r2SCAN gives SnNb2F11 (space group Ibam) an electrons per atom (filled shells, Sn 5s) of 1.9, a band centre from the Fermi level (filled shells, Sn 5s) of -5.26 eV, an electrons per atom (filled shells, Sn 5p) of 0.6, a band centre from the Fermi level (filled shells, Sn 5p) of -7.87 eV, an electrons per atom (filled shells, Nb 4d) of 2.3 and a band centre from the Fermi level (filled shells, Nb 4d) of -7.34 eV. r2SCAN+U+rVV10 predicts that KNiAsCl6 (space group P312, No. 149) has an electrons per atom (filled shells, As 4p) of 2.2, an electrons per atom (filled shells, Cl 3p) of 5.5 and a band centre from the valence band top (filled shells, Cl 3p) of -2.21 eV.